C1 Mn1 Ru2 Sc1 (P4/mmm); r2SCAN; nearest neighbours (Mn–C): 1.94 Å; nearest neighbours (Ru–C): 2.06 Å; nearest neighbours (Sc–Ru): 2.83 Å
Bi1 Pd3 (Pmma); r2SCAN; nearest neighbours (Pd–Bi): 2.85 Å; nearest neighbours (Pd–Pd): 2.85 Å